Calculated properties

formula & system & theory & remark & result \\
\hline
In-Ga-Zn oxide (amorphous, 1:2:1 metal atomic ratio) & Ga atom (with a share of the trapped electrons; neighbours O at 1.89, 1.92 and 1.95 Å; nearest metal Ga at 2.46 Å; 4.03 Å from the defect) at interstitial H (charge -1; as a hydroxyl; nearest metals In at 2.7 Å, In at 2.9 Å, Ga at 3.1 Å, Ga at 3.2 Å and In at 3.2 Å) & LAK ΔSCF on r2SCAN geometries & not checked against measurements; a learned potential made the glass; metals trap two of the electrons, and in HSE06 such forms are almost never as stable as charge +1; includes a lasting rearrangement of the glass; without the cell's charged background, about 0.2 eV higher per unit of positive charge & Ga 2p BE shift vs. mean Ga BE of the defect-free film -0.23 eV \\
amorphous In-Ga-Zn oxide (In:Ga:Zn = 2:3:1) & Ga atom (bonded to 5 O; to 4 O without the defect; 3.72 Å from the defect) at interstitial H (charge +1; as a hydroxyl; nearest metals Ga at 2.5 Å, In at 2.7 Å, In at 2.9 Å, Zn at 3.1 Å and Ga at 3.1 Å) & HSE06 on r2SCAN geometries & such values missed their lab check; a learned potential made the glass & gallium-71 quadrupolar coupling C_Q 11.0 MHz \\
amorphous oxide of Ga and Zn in the atomic ratio 1:5 & Zn atom (neighbours O at 1.92, 1.96 and 2.02 Å; nearest metal Zn at 2.76 Å; 4.76 Å from the defect) with the most spin in its sphere at an O vacancy holding one H (charge 0; as H on metal; the missing O was bonded to 4 Zn; nearest metals Zn at 1.8 Å, Zn at 1.9 Å, Zn at 2.1 Å, Zn at 2.4 Å and Zn at 3.6 Å) & r2SCAN & not checked against measurements; a learned potential made the glass; the isotropic part lacks core polarization; this form is never the stable one in HSE06 & A$_{iso}$(⁶⁷Zn) 407 MHz; ⁶⁷Zn hyperfine coupling A$_{xx}$ (smallest-magnitude principal value) 395 MHz; ⁶⁷Zn hyperfine principal value (intermediate in magnitude) 397 MHz; largest-magnitude principal value of the ⁶⁷Zn hyperfine tensor 430 MHz \\
F-modified Si(100) (13.5 F nm⁻² added to the bare p(2×2) buckled-dimer reconstruction) & one impact of a neutral 15 eV Ar atom, polar angle 0°, aim 0.1 Å from highest Si, trajectory clearing an F at 0.8 Å above the top by 1.30 Å and an F at 0.6 Å above the top by 1.50 Å, T$_{slab}$ = 0 K & r2SCAN molecular dynamics & not checked against measurements; one trajectory, not a mean & final polar angle of the scattered Ar atom relative to the surface normal 21 degrees; total scattering angle of reflected Ar with respect to the incident beam direction 159 degrees \\